Computed values

HSE06+BSE run on Rb2CdF2I2 in I4/mmm, -0.5% biaxial strain in the (001) plane finished: binding energy of the lowest Q = 0 exciton = 0.679 eV, optical gap (lowest bright exciton) = 3.015 eV, n(589 nm) with excitonic effects = 1.986
HSE06+BSE run on trigonal O6Pd2RaSr in P3m1 finished: binding energy of the lowest Q = 0 exciton = 1.480 eV